DFT results

| Compound | Symmetry | Case | Functional | Remark | Result |
|---|---|---|---|---|---|
| OH-terminated α-cristobalite SiO2(101) with 4.9 single Si-OH groups per nm² | - | band of the O-H stretch of weakly hydrogen-bonded OH bonded to Si (one mode per cell) at the reacting site after the step Mo(CO)6 → Mo(CO)5* + CO, 1.6 nm² cell | DFT-PBEsol | such values missed their lab check in r2SCAN+rVV10; the product may have lower forms | harmonic wavenumber 3698 cm-1 |
| hydroxylated monoclinic HfO2(-111), with 2.3 terminal OH and 2.3 bridging OH per nm² | - | band of the bend of OH bonded to two Hf (mixed with the skeletal bend at OH bonded to two Hf; symmetric Hf-O stretch of OH bonded to two Hf; the 5th highest in wavenumber of 5 such; 2 modes per cell) at the reacting site after the step O-H* + HfBr4 → O-HfBr3* + HBr, 1.3 nm² cell | DFT-PBEsol | such values missed their lab check in r2SCAN+rVV10; the product may have lower forms; less sure, as it couples to atoms that were held | harmonic wavenumber (intensity-weighted mean) 480 cm-1 |
| diamond cubic Si | Fd-3m | interstitial H next to interstitial O, charge -1, Cs symmetry, local vibrational mode: the 2nd highest of 5, an asymmetric Si-O-Si stretch | PBEsol at r²SCAN's lattice | - | harmonic wavenumber (64-site cell, one k-point) 1006 cm-1 |
| beta-silicon nitride | - | nearest-neighbor C_Si–H_i pair, charge -1, Cs symmetry, local vibrational mode: the highest of 4 found about its light atoms, mainly a stretch of C-H | DFT (r2SCAN) | the defect has a further local mode, which wasn't calculated | harmonic wavenumber 3024 cm-1; harmonic wavenumber (D in place of the defect's H) 2224 cm-1; harmonic wavenumber (¹³C in place of ¹²C at the defect's C) 3015 cm-1 |